We ran r²SCAN on Sc$_{12}$In$_{3}$Sn in No. 123 and found that its Sc 3d PDOS at E$_{F}$ (states/eV/Sc atom) is 0.74, its In 5s PDOS at E$_{F}$ (states/eV/In atom) is 0.008, its In 5p PDOS at E$_{F}$ (states/eV/In atom) is 0.29, its Sn 5s PDOS at E$_{F}$ (states/eV/Sn atom) is 0.006 and its Sn 5p PDOS at E$_{F}$ (states/eV/Sn atom) is 0.27.
When Ta2V3Mn in P63/mmc is calculated with r²SCAN, the Ta 5d PDOS at E$_{F}$ (states/eV/Ta atom) is 0.27, the V 3d PDOS at E$_{F}$ (states/eV/V atom) is 0.41 and the Mn 3d PDOS at E$_{F}$ (states/eV/Mn atom) is 0.35.
When Sr$_{5}$Ga$_{2}$ in No. 72 is calculated with r²SCAN, the Sr 4d PDOS at E$_{F}$ (states/eV/Sr atom) is 0.097, the Ga 4s PDOS at E$_{F}$ (states/eV/Ga atom) is 0.002 and the Ga 4p PDOS at E$_{F}$ (states/eV/Ga atom) is 0.25.
We ran r²SCAN on half-Heusler NiZnSb and found that its Ni 3d PDOS at E$_{F}$ (states/eV/Ni atom) is 0.38, its Zn 3d PDOS at E$_{F}$ (states/eV/Zn atom) is 0.014, its Sb 5s PDOS at E$_{F}$ (states/eV/Sb atom) is 0.036 and its Sb 5p PDOS at E$_{F}$ (states/eV/Sb atom) is 0.45.
We ran r²SCAN on Ag2PSe4 in Cmcm and found that its Ag 4d PDOS at E$_{F}$ (states/eV/Ag atom) is 0.20, its P 3p PDOS at E$_{F}$ (states/eV/P atom) is 0.026 and its Se 4p PDOS at E$_{F}$ (states/eV/Se atom) is 0.83.
When YMg$_{4}$In$_{2}$ in No. 136 is calculated with r²SCAN, the Y 4d PDOS at E$_{F}$ (states/eV/Y atom) is 1.16, the In 5s PDOS at E$_{F}$ (states/eV/In atom) is 0.041 and the In 5p PDOS at E$_{F}$ (states/eV/In atom) is 0.48.
When Sr6Co2RuO12 in C2/m is calculated with r2SCAN+U, the Sr 4d PDOS at E$_{F}$ (states/eV/Sr atom) is 0.020, the Co 3d PDOS at E$_{F}$ (states/eV/Co atom) is 0.12, the Ru 4d PDOS at E$_{F}$ (states/eV/Ru atom) is 1.17 and the O 2p PDOS at E$_{F}$ (states/eV/O atom) is 0.19.
We ran r²SCAN on Cu$_{5}$Al in No. 38 and found that its Cu 3d PDOS at E$_{F}$ (states/eV/Cu atom) is 0.086 and its Al 3p PDOS at E$_{F}$ (states/eV/Al atom) is 0.35.
When YInAl in P-6m2 is calculated with r²SCAN, the Y 4d PDOS at E$_{F}$ (states/eV/Y atom) is 0.65, the In 5s PDOS at E$_{F}$ (states/eV/In atom) is 0.021, the In 5p PDOS at E$_{F}$ (states/eV/In atom) is 0.18 and the Al 3p PDOS at E$_{F}$ (states/eV/Al atom) is 0.20.
We ran r²SCAN on Sc3Pd4Zn in R-3m and found that its Sc 3d PDOS at E$_{F}$ (states/eV/Sc atom) is 0.74, its Pd 4d PDOS at E$_{F}$ (states/eV/Pd atom) is 0.19 and its Zn 3d PDOS at E$_{F}$ (states/eV/Zn atom) is 0.007.
When PrZn in Pm-3m is calculated with r²SCAN, the Pr 5d PDOS at E$_{F}$ (states/eV/Pr atom) is 1.68 and the Zn 3d PDOS at E$_{F}$ (states/eV/Zn atom) is 0.019.
When CaScRh2 in P4/mmm is calculated with r²SCAN, the Ca 3d PDOS at E$_{F}$ (states/eV/Ca atom) is 0.21, the Sc 3d PDOS at E$_{F}$ (states/eV/Sc atom) is 0.28 and the Rh 4d PDOS at E$_{F}$ (states/eV/Rh atom) is 0.21.
We ran r²SCAN on ErOsB$_{2}$ in No. 62 and found that its Er 5d PDOS at E$_{F}$ (states/eV/Er atom) is 0.22, its Os 5d PDOS at E$_{F}$ (states/eV/Os atom) is 0.74 and its B 2p PDOS at E$_{F}$ (states/eV/B atom) is 0.18.
We ran r²SCAN on SrCu$_{12}$ in No. 139 and found that its Sr 4d PDOS at E$_{F}$ (states/eV/Sr atom) is 0.37 and its Cu 3d PDOS at E$_{F}$ (states/eV/Cu atom) is 0.085.
We ran r²SCAN on ScZrP in No. 62 and found that its Sc 3d PDOS at E$_{F}$ (states/eV/Sc atom) is 1.01, its Zr 4d PDOS at E$_{F}$ (states/eV/Zr atom) is 0.65 and its P 3p PDOS at E$_{F}$ (states/eV/P atom) is 0.071.
We ran r²SCAN on La2Cu2Ga3 in Cmcm and found that its La 5d PDOS at E$_{F}$ (states/eV/La atom) is 0.95, its La 4f PDOS at E$_{F}$ (states/eV/La atom) is 0.10, its Cu 3d PDOS at E$_{F}$ (states/eV/Cu atom) is 0.21, its Ga 4s PDOS at E$_{F}$ (states/eV/Ga atom) is 0.026 and its Ga 4p PDOS at E$_{F}$ (states/eV/Ga atom) is 0.84.
We ran r²SCAN on WNi2Pt6 in C2/m and found that its W 5d PDOS at E$_{F}$ (states/eV/W atom) is 0.63, its Ni 3d PDOS at E$_{F}$ (states/eV/Ni atom) is 0.87 and its Pt 5d PDOS at E$_{F}$ (states/eV/Pt atom) is 0.73.
We ran r²SCAN on CaYAl$_{4}$ in No. 216 and found that its Ca 3d PDOS at E$_{F}$ (states/eV/Ca atom) is 0.45, its Y 4d PDOS at E$_{F}$ (states/eV/Y atom) is 0.94 and its Al 3p PDOS at E$_{F}$ (states/eV/Al atom) is 0.33.
When Sr$_{5}$Ca$_{2}$Zn in No. 55 is calculated with r²SCAN, the Sr 4d PDOS at E$_{F}$ (states/eV/Sr atom) is 0.75, the Ca 3d PDOS at E$_{F}$ (states/eV/Ca atom) is 0.56 and the Zn 3d PDOS at E$_{F}$ (states/eV/Zn atom) is 0.006.
We ran r²SCAN on ScNb5 in Cmmm and found that its Sc 3d PDOS at E$_{F}$ (states/eV/Sc atom) is 1.22 and its Nb 4d PDOS at E$_{F}$ (states/eV/Nb atom) is 1.23.
When Ag$_{3}$As in No. 139 is calculated with r²SCAN, the Ag 4d PDOS at E$_{F}$ (states/eV/Ag atom) is 0.041, the As 4s PDOS at E$_{F}$ (states/eV/As atom) is 0.034 and the As 4p PDOS at E$_{F}$ (states/eV/As atom) is 0.45.
We ran r²SCAN on Mg$_{2}$Pt$_{4}$Si$_{3}$ in No. 64 and found that its Pt 5d PDOS at E$_{F}$ (states/eV/Pt atom) is 0.19 and its Si 3p PDOS at E$_{F}$ (states/eV/Si atom) is 0.36.
When Ti$_{4}$RhGa$_{3}$ in No. 123 is calculated with r²SCAN, the Ti 3d PDOS at E$_{F}$ (states/eV/Ti atom) is 1.23, the Rh 4d PDOS at E$_{F}$ (states/eV/Rh atom) is 0.57, the Ga 4s PDOS at E$_{F}$ (states/eV/Ga atom) is 0.029 and the Ga 4p PDOS at E$_{F}$ (states/eV/Ga atom) is 0.20.
We ran r²SCAN on SrZnAl in Cmce and found that its Sr 4d PDOS at E$_{F}$ (states/eV/Sr atom) is 0.68, its Zn 3d PDOS at E$_{F}$ (states/eV/Zn atom) is 0.010 and its Al 3p PDOS at E$_{F}$ (states/eV/Al atom) is 0.86.
We ran r²SCAN on Y$_{3}$Mg$_{3}$IrCuAu in No. 174 and found that its Y 4d PDOS at E$_{F}$ (states/eV/Y atom) is 1.42, its Ir 5d PDOS at E$_{F}$ (states/eV/Ir atom) is 0.37, its Cu 3d PDOS at E$_{F}$ (states/eV/Cu atom) is 0.096 and its Au 5d PDOS at E$_{F}$ (states/eV/Au atom) is 0.077.
When BaIr2Sn2 in I4/mmm is calculated with r²SCAN, the Ba 5d PDOS at E$_{F}$ (states/eV/Ba atom) is 0.65, the Ir 5d PDOS at E$_{F}$ (states/eV/Ir atom) is 1.08, the Sn 5s PDOS at E$_{F}$ (states/eV/Sn atom) is 0.064 and the Sn 5p PDOS at E$_{F}$ (states/eV/Sn atom) is 0.45.
We ran r²SCAN on Co3P2Sm in Pmmn, No. 59 and found that its Sm 5d PDOS at E$_{F}$ (states/eV/Sm atom) is 0.48, its Co 3d PDOS at E$_{F}$ (states/eV/Co atom) is 0.60 and its P 3p PDOS at E$_{F}$ (states/eV/P atom) is 0.20.
We ran r²SCAN on Ca2SnGe2 in P4/mbm and found that its Ca 3d PDOS at E$_{F}$ (states/eV/Ca atom) is 0.22, its Sn 5s PDOS at E$_{F}$ (states/eV/Sn atom) is 0.15, its Sn 5p PDOS at E$_{F}$ (states/eV/Sn atom) is 0.27, its Ge 4s PDOS at E$_{F}$ (states/eV/Ge atom) is 0.056 and its Ge 4p PDOS at E$_{F}$ (states/eV/Ge atom) is 0.44.
We ran r²SCAN on CuIrS$_{4}$ in No. 14 and found that its Cu 3d PDOS at E$_{F}$ (states/eV/Cu atom) is 0.12, its Ir 5d PDOS at E$_{F}$ (states/eV/Ir atom) is 0.26 and its S 3p PDOS at E$_{F}$ (states/eV/S atom) is 0.17.
We ran r²SCAN on AgZn$_{4}$Ga$_{2}$ in No. 1 and found that its Ag 4d PDOS at E$_{F}$ (states/eV/Ag atom) is 0.043, its Zn 3d PDOS at E$_{F}$ (states/eV/Zn atom) is 0.008, its Ga 4s PDOS at E$_{F}$ (states/eV/Ga atom) is 0.072 and its Ga 4p PDOS at E$_{F}$ (states/eV/Ga atom) is 0.37.
We ran r²SCAN on Zn in P63/mmc and found that its Zn 3d PDOS at E$_{F}$ (states/eV/Zn atom) is 0.004.
When YbThGe$_{2}$O$_{7}$ in No. 5 is calculated with r²SCAN, the Yb 5d PDOS at E$_{F}$ (states/eV/Yb atom) is 0.004, the Yb 4f PDOS at E$_{F}$ (states/eV/Yb atom) is 3.16, the Th 6d PDOS at E$_{F}$ (states/eV/Th atom) is 0.007, the Th 5f PDOS at E$_{F}$ (states/eV/Th atom) is 0.013, the Ge 4s PDOS at E$_{F}$ (states/eV/Ge atom) is 0.005 and the Ge 4p PDOS at E$_{F}$ (states/eV/Ge atom) is 0.003.